Calculated properties

1. Mo(110) bearing 8.0 terrace F per nm², etch step *MoOF + *F → MoOF2(g) (the Mo is an adatom, and takes F from the terrace), surface unit cell of 1.12 nm²: rev-vdW-DF2//r2SCAN+rVV10 (remark: not checked against measurements; other bonds change too; the open-shell product is less sure) reaction energy (to the separated products) 4.16 eV, desorption energy of the gaseous product 3.67 eV, desorption energy of the gaseous product (from its lowest adsorbed form found) 3.86 eV